Computed values

Within r2SCAN+rVV10, initially bare Ir(111), after adsorbing 15.7 S per nm² (0.76 nm² cell) (remark: a rebuilt layer, which a real surface needn't reach; from a provisional projection) is found to have a mean S-Ir ICOHP (added S bonded to 4 Ir, with at least one of those over 0.6 Å above it) of -3.15 eV and a mean S-Ir bond order ICOBI (added S bonded to 4 Ir, with at least one of those over 0.6 Å above it) of 0.44.